According to GGA-PBEsol, Li6YLuAs4 (space group #12) (+3% biaxial strain parallel to (100)) (remark: doubtful: the gap is so narrow that the bands may be crossed or inverted) has a calculated min. direct gap of 0.028 eV. At the PET-OMAD-S (machine-learned potential) level, Na2HfCl4Br2 (space group I4/m) shows a ΔEf of -1.8 eV/atom.